DFT results

Crystal & Space group & Theory & Calculated band gap E$_g$ [eV] \\
\hline
C$_{10}$H$_8$N$_2$O$_2$Se & No. 2 & PBEsol+D3(BJ) & 1.69 \\